When Ge2Sc2Te5 in Cm is calculated with DFT (PBE) (remark: doubtful), the conduction-band effective mass is 0.81 m0.
When GaAlO3 in R3c (+3% uniaxial strain along [0001]) is calculated with DFT (PBEsol), the conduction-band effective mass is 0.32 m0.
We ran GLLB-SC on CsO in Immm and found that its conduction-band effective mass is 0.75 m0.
We ran r2SCAN meta-GGA on Ge3SiO8 in C2/m and found that its conduction-band effective mass is 0.31 m0.
When γ-Si3N4 in Fd-3m (-0.8% biaxial strain in the (110) plane) is calculated with DFT (PBEsol), the conduction-band effective mass is 0.38 m0. When Si3N4 (amorphous) is measured, the electron mass is 0.5 m_e (film, approximate value).
When a 2D form of ordered AlSe0.5S0.5 is calculated with r2SCAN meta-GGA, the conduction-band effective mass is 0.53 m0.
When BaPbTiO4 in I4mm is calculated with PBE+U (remark: doubtful), the conduction-band effective mass is 0.85 m0.
When CaZrMoO6 in P312 is calculated with DFT (PBE), the conduction-band effective mass is 2.01 m0.
We ran DFT-LDA on MgHgS2 in P-4m2 and found that its conduction-band effective mass is 0.13 m0.
When Ti2Pt2S7Se in Cm (on the lattice of Sn2Pt2S7Se) is calculated with DFT (PBEsol), the conduction-band effective mass is 0.50 m0.
When CdI2-type MgI2 in P-3m1 (+2.4% biaxial strain in the (0001) plane, other dimensions held) is calculated with PBE+D3(BJ), the conduction-band effective mass is 0.50 m0.
We ran DFT-LDA on ScIn3O6 in R3 (-1% uniaxial strain along [11-20]) and found that its conduction-band effective mass is 0.28 m0.
We ran DFT (PBEsol) on SnHfO3 in Pm-3m and found that its conduction-band effective mass is 0.24 m0.
We ran DFT (PBE) on cubic Sr2NiWO6 (at 2 GPa) (remark: doubtful) and found that its conduction-band effective mass is 0.70 m0.
When ordered Sn0.125Si0.875C in Cm is calculated with DFT-LDA (remark: doubtful), the conduction-band effective mass is 0.35 m0.
We ran r2SCAN meta-GGA on HfSiC2 in P3m1 and found that its conduction-band effective mass is 0.64 m0.
When Cs2TiGe3O9 in P63/m (+0.75% biaxial strain in the (0001) plane) is calculated with DFT (PBE), the conduction-band effective mass is 0.92 m0.
We ran DFT (PBEsol) on BAl7N8 in P3m1 and found that its conduction-band effective mass is 0.37 m0.
We ran GFN1-xTB (tight binding) on ordered WS1.75Se0.25 in P3m1 and found that its conduction-band effective mass is 0.60 m0.
When La3TaO7 in C2221 is calculated with DFT (PBEsol) (remark: doubtful), the conduction-band effective mass is 1.28 m0.
When a 2D form of Bi2Te3 (+3% uniaxial strain along a shortest lattice vector) is calculated with GLLB-SC, the conduction-band effective mass is 0.11 m0.
We ran DFT (PBE) on Hf3N2O3 in Cmcm (+2.25% uniaxial strain along [001], other dimensions held) and found that its conduction-band effective mass is 0.92 m0.
We ran PBEsol+D3(BJ) on a 2D form of CdH2O2 and found that its conduction-band effective mass is 0.40 m0.
We ran SCAN on Ca2TiSnO6 in I4/m and found that its conduction-band effective mass is 0.80 m0.